First-principles data

orthorhombic NiSi (Pnma, no. 62), vacancy-assisted copper migration, replacing silicon, paired with a vacancy on the Si sublattice, b shortest and c longest axis, rich limits from elemental solids or vacancy formation energy falling to zero, secondary compounds ignored by RPBE on r2SCAN geometries (remark: the same calculation in r2SCAN missed its lab check; diffusion in real samples may be far faster) → activation energy of diffusion with equilibrium vacancies (Ni-rich) 1.79 eV, activation energy of diffusion with equilibrium vacancies (Si-rich) 2.71 eV
Al3Sc (Pm-3m), Mo migration by the vacancy mechanism, on Al's site, paired with a vacancy of Al, rich limits set by the pure elements or spontaneous vacancies, ignoring other compounds by optB86b-vdW on r2SCAN geometries (remark: the same calculation in r2SCAN missed its lab check; diffusion in real samples may be far faster) → activation energy of diffusion with equilibrium vacancies (Al-rich) 3.24 eV, activation energy of diffusion with equilibrium vacancies (Sc-rich) 2.60 eV
cubic Ir (Fm-3m, no. 225), vacancy-assisted tungsten migration, on the Ir sublattice, in a pair with one Ir vacancy by optB86b-vdW on r2SCAN geometries (remark: the same calculation in r2SCAN missed its lab check on differences between solutes) → activation energy of diffusion with equilibrium vacancies 4.85 eV, activation energy of diffusion at a fixed vacancy concentration 3.10 eV
TaSi2 (P6222), Ti migration by the vacancy mechanism, on Ta's site, paired with a vacancy of Ta, rich limits set by the pure elements or spontaneous vacancies, ignoring other compounds by DFT (r2SCAN) (remark: this method missed its lab check; an upper bound; diffusion in real samples may be far faster) → activation energy of diffusion with equilibrium vacancies (Ta-rich) 9.07 eV, activation energy of diffusion with equilibrium vacancies (Si-rich) 7.70 eV
TiAlN2 (I41/amd), Ag migration by the vacancy mechanism, an ordered alloy, on N's site, paired with a vacancy of N by optB86b-vdW on r2SCAN geometries (remark: the same calculation in r2SCAN missed its lab check; diffusion in real samples may be far faster) → activation energy of diffusion with equilibrium vacancies (against N2) 6.40 eV
tetragonal Si2W (I4/mmm, no. 139), vacancy-assisted lanthanum migration, replacing silicon, paired with a vacancy on the Si sublattice, rich limits from elemental solids or vacancy formation energy falling to zero, secondary compounds ignored by PBEsol on r2SCAN geometries (remark: the same calculation in r2SCAN missed its lab check; may not be converged with the cell's size; an upper bound; diffusion in real samples may be far faster) → activation energy of diffusion with equilibrium vacancies (W-rich) 1.18 eV, activation energy of diffusion with equilibrium vacancies (Si-rich) 1.84 eV
cubic AlNi (Pm-3m, no. 221), vacancy-assisted gold migration, replacing nickel, paired with a vacancy on the Ni sublattice, rich limits from elemental solids or vacancy formation energy falling to zero, secondary compounds ignored by optB86b-vdW on r2SCAN geometries (remark: the same calculation in r2SCAN missed its lab check; an upper bound; diffusion in real samples may be far faster) → activation energy of diffusion with equilibrium vacancies (Ni-rich) 3.45 eV, activation energy of diffusion with equilibrium vacancies (Al-rich) 2.39 eV
cubic CTi (Fm-3m, no. 225), vacancy-assisted nickel migration, replacing carbon, paired with a vacancy on the C sublattice, rich limits from elemental solids or vacancy formation energy falling to zero, secondary compounds ignored by optB86b-vdW on r2SCAN geometries (remark: the same calculation in r2SCAN missed its lab check; diffusion in real samples may be far faster) → activation energy of diffusion with equilibrium vacancies (Ti-rich) 2.18 eV, activation energy of diffusion with equilibrium vacancies (C-rich) 3.04 eV